## the gas-phase reaction SiH2Cl2 + NH3 → SiHCl2(NH2) + H2
r2SCAN-D4//PBE0-D3(BJ) results
remark: not checked against measurements; the barrier from the reactants' complex may be much higher
enthalpy of activation, ΔH‡, at T = 298 K for a single step, with separated reactants as the zero of enthalpy: 127.3 kJ/mol

## gas-phase reaction CH3NCHC(CH2)OH → CH3NCHCCH + H2O
ωB97M-V//PBE0-D3(BJ) results
remark: this method missed its lab check on main-group barriers
enthalpy of activation at 298 K for a single step: 336.6 kJ/mol

## gas-phase reaction S(NEt2)2 → SH(NEt2) + EtN=CHMe
PBE0-D3(BJ) results
remark: not checked against measurements
ΔH‡ (298 K), one step: 201.1 kJ/mol
entropy of activation at 298 K and 1 bar (one step): -2 J/(mol K)

## gas-phase reaction InMe2(StBu) → InMe2(SH) + Me2C=CH2
ωB97M-V//PBE0-D3(BJ) results
remark: not checked against measurements
ΔH‡ (298 K), one step: 249.0 kJ/mol
Gibbs free energy of activation at 298 K and 1 bar (one step): 238 kJ/mol
Gibbs free energy of activation at 500 K and 1 bar (one step): 233 kJ/mol
Gibbs free energy of activation at 700 K and 1 bar (one step): 227 kJ/mol

## gas-phase reaction MoOF4 + cyclo[NHSiH2NHSiH2] → Mo(cyclo[NSiH2NHSiH2])(OH)F4, second reactant: a molecular model of a silazane ring of two Si; surface modeled: silicon nitride
ωB97M-V//ωB97X-D3(BJ) results
remark: not checked against measurements; a structure keeps a stray imaginary mode
Δ‡H at 298 K (singlet PES, referenced to separated reactants): 136.3 kJ/mol

## gas-phase silylation reaction TiI4 + Si2H6 → Ti(SiH3)I3 + SiH3I
r2SCAN-D4//ωB97X-D3(BJ) results
remark: not checked against measurements
Δ‡H at 298 K (singlet PES, referenced to separated reactants): 163.2 kJ/mol

## gas-phase reaction of Ru(dmbd)(CO)2 with NH3 yielding RuH(dmbd)(NH2)(CO)2 via oxidative addition, dmbd: 2,3-dimethylbutadiene
ωB97M-V//ωB97X-D3(BJ) results
remark: this method missed its lab check on activation energies
Δ‡H at 298 K (singlet PES, referenced to separated reactants): 76.9 kJ/mol

## the gas-phase reaction Ti(OMe)4 + SiH4 → TiH(OMe)3 + SiH3(OMe)
CCSD(T)//PBE0-D3(BJ) results
remark: not checked against measurements; the saddle lies below the separated products; a lower saddle may have been missed
enthalpy of activation, ΔH‡, at T = 298 K for a single step, with separated reactants as the zero of enthalpy: 42.7 kJ/mol

## gas-phase reaction vtms → Si(CH2)(CH3)2 + C2H4, vtms: vinyltrimethylsilane, SiC5H12
optB88-vdW//PBE0-D3(BJ) results
remark: the same calculation in ωB97M-V missed its lab check on main-group barriers
enthalpy of activation at 298 K for a single step: 326.9 kJ/mol

## gas-phase reaction SiCl(CH3)3 + SiH(NH2)3 → SiH(CH3)3 + SiCl(NH2)3, second reactant: a molecular model of a hydride on nitride; surface modeled: silicon nitride
PW6B95-D3(BJ)//ωB97X-D3(BJ) results
remark: not checked against measurements
Δ‡H at 298 K (singlet PES, referenced to separated reactants): 133.5 kJ/mol

## the gas-phase oxidative addition MoCp2 + SiH2Cl2 → Mo(SiH2Cl)Cp2Cl
ωB97M-V//ωB97X-D3(BJ) results
remark: this method missed its lab check on activation energies; spin-contaminated
Δ‡H at 298 K (singlet PES, referenced to separated reactants): 30.4 kJ/mol

## the gas-phase reaction SnMe4 + H2O → SnMe3(OH) + CH4
PBE0-D3(BJ) results
remark: not checked against measurements; the barrier from the reactants' complex may be much higher
enthalpy of activation, ΔH‡, at T = 298 K for a single step, with separated reactants as the zero of enthalpy: 132.5 kJ/mol
entropy of the transition state relative to the separated reactants at 298 K and 1 bar, single step: -133 J/(mol K)

## gas-phase reaction of RhCl(PF3) with HCl giving the oxidative-addition product RhHCl2(PF3)
CCSD(T)//ωB97X-D3(BJ) results
remark: the same calculation in ωB97M-V missed its lab check on activation energies; its basis overbinds saddles with such heavy atoms, so the barrier is probably too low
enthalpy of activation at 298 K (triplet pathway, from separated reactants): 22.1 kJ/mol

## gas-phase reaction SiMe2Cl2 + NH3 → SiMeCl2(NH2) + CH4
ωB97M-V//PBE0-D3(BJ) results
remark: not checked against measurements; the barrier from the reactants' complex may be much higher
enthalpy of activation, ΔH‡, at T = 298 K for a single step, with separated reactants as the zero of enthalpy: 199.8 kJ/mol
one-step free-energy barrier at T = 298 K and p = 1 bar, measured from the isolated reactants: 242 kJ/mol
one-step free-energy barrier at T = 500 K and p = 1 bar, measured from the isolated reactants: 272 kJ/mol
one-step free-energy barrier at T = 700 K and p = 1 bar, measured from the isolated reactants: 302 kJ/mol

## gas-phase reaction Hf(OMe)3(OiPr) → HfH(OMe)3 + Me2CO
ωB97M(2)//PBE0-D3(BJ) results
remark: not checked against measurements; the saddle lies below the separated products
ΔH‡ (298 K), one step: 181.7 kJ/mol

## exchange reaction MoCl5(g) + SiH2Cl2(g) → MoHCl4(g) + SiHCl3(g)
ωB97M-V//ωB97X-D3(BJ) (ωB97X-V for some structures) results
remark: not checked against measurements
activation enthalpy at 298 K relative to the separated reactants on the doublet surface: 43.8 kJ/mol

## bimolecular gas-phase abstraction step SiH3 + MoO2F2 → SiH3F + MoO2F
PBE0-D3(BJ)//ωB97X-D3(BJ) results
remark: the same calculation in ωB97M-V missed its lab check on activation energies; a far lower saddle may exist
activation enthalpy at 298 K relative to the separated reactants on the doublet surface: -13.2 kJ/mol

## gas-phase reaction Mo(OiPr)6 → MoH(OiPr)5 + Me2CO
PBE0-D3(BJ) results
remark: not checked against measurements
ΔH‡ (298 K), one step: 180.3 kJ/mol
entropy of activation at 298 K and 1 bar (one step): -15 J/(mol K)

## gas-phase reaction AsH2(CF3) → AsH + CHF3
ωB97M(2)//PBE0-D3(BJ) results
remark: not checked against measurements; the products need a change of spin
ΔH‡ (298 K), one step: 252.4 kJ/mol

## gas-phase reaction SiCl4 + HF → SiFCl3 + HCl
ωB97M(2)//PBE0-D3(BJ) results
remark: not checked against measurements; the barrier from the reactants' complex may be much higher
enthalpy of activation, ΔH‡, at T = 298 K for a single step, with separated reactants as the zero of enthalpy: 127.7 kJ/mol

## gas-phase reaction RuO4 + Si(OOH)(OSiH3)3 → RuO3(OOSi(OSiH3)3)(OH), second reactant: a molecular model of a hydroperoxide; surface modeled: silica
ωB97M-V//ωB97X-D3(BJ) results
remark: not checked against measurements
Δ‡H at 298 K (singlet PES, referenced to separated reactants): 99.9 kJ/mol

## gas-phase addition of H2O to MoOCl3 to form Mo(OH)2Cl3
r2SCAN-D4//ωB97X-D3(BJ) results
remark: not checked against measurements
activation enthalpy at 298 K relative to the separated reactants on the doublet surface: 55.7 kJ/mol

## exchange reaction WCl5(g) + SiH2Cl2(g) → WHCl4(g) + SiHCl3(g)
PW6B95-D3(BJ)//ωB97X-D3(BJ) results
remark: not checked against measurements; strong spin-orbit coupling is left out
activation enthalpy at 298 K relative to the separated reactants on the doublet surface: 46.2 kJ/mol

## the gas-phase reaction AlH2F → AlH + HF
ωB97M-V//PBE0-D3(BJ) results
remark: this method missed its lab check on main-group barriers
enthalpy of activation at 298 K for a single step: 327.0 kJ/mol